DFT results

AgSbSe (Pnma); r2SCAN+rVV10; magnetic moment per atom: 0.0 Bohr magnetons per atom
La2(CN2)NCl (Cmmm); r2SCAN+rVV10; magnetic moment per atom: 0.0 Bohr magnetons per atom
Ca16Mg7ReBi16 (P1); r2SCAN+rVV10; magnetic moment per atom: 0.0 Bohr magnetons per atom
Sr4Hf3O10 (I4/mmm); DFT-r2SCAN; magnetic moment per atom: 0.0 Bohr magnetons per atom
Ag8Hg8MnSb7Se16 (P1); r2SCAN+rVV10; magnetic moment per atom: 0.0 Bohr magnetons per atom
MnTh4O4Se5 (I4/mmm); DFT-r2SCAN; magnetic moment per atom: 0.0 Bohr magnetons per atom
Cu8In4Al4Te15S (P1); DFT-r2SCAN; magnetic moment per atom: 0.0 Bohr magnetons per atom
Ruddlesden-Popper Sr2ZrO4 (I4/mmm); DFT-r2SCAN; magnetic moment per atom: 0.0 Bohr magnetons per atom
TmZrNi8As4 (Cmmm); DFT-r2SCAN (remark: 4f moments left out); magnetic moment per atom: 0.0 Bohr magnetons per atom
Mn5Ga3 (P4/mmm); DFT-r2SCAN; magnetic moment per atom: 0.0 Bohr magnetons per atom
Sc5Co2In4 (Pbam); r2SCAN+rVV10; magnetic moment per atom: 0.0 Bohr magnetons per atom
Ti6Pd7Al16 (Fm-3m); DFT-r2SCAN; magnetic moment per atom: 0.0 Bohr magnetons per atom
AlTi2O5 (Cmcm); DFT-r2SCAN; magnetic moment per atom: 0.1 Bohr magnetons per atom
KSmS2 (R-3m); r2SCAN+rVV10 (remark: 4f moments left out); magnetic moment per atom: 0.0 Bohr magnetons per atom
Ir2Ge3 (P63/mmc); DFT-r2SCAN; magnetic moment per atom: 0.0 Bohr magnetons per atom
ThFe4Co (P-6m2); DFT-r2SCAN; magnetic moment per atom: 1.8 Bohr magnetons per atom
LaNi2Zn3 (P6/mmm); DFT-r2SCAN; magnetic moment per atom: 0.0 Bohr magnetons per atom
InGaSnO5 (P2/m); DFT-HSE06; magnetic moment per atom: 0.0 Bohr magnetons per atom
Cs2Ge2S5 (C2/c); r2SCAN+rVV10; magnetic moment per atom: 0.0 Bohr magnetons per atom
vacancy-ordered layered perovskite cesium bismuth bromide; r2SCAN+rVV10; magnetic moment per atom: 0.0 Bohr magnetons per atom
catamarcaite (Cu6GeWS8); DFT-r2SCAN; magnetic moment per atom: 0.0 Bohr magnetons per atom
MAX-phase V2GaC; DFT-r2SCAN; magnetic moment per atom: 0.0 Bohr magnetons per atom
Cu3Ag4 (I4/mmm); DFT-r2SCAN; magnetic moment per atom: 0.0 Bohr magnetons per atom
TaNbO5 (Pnma); DFT-HSE06; magnetic moment per atom: 0.0 Bohr magnetons per atom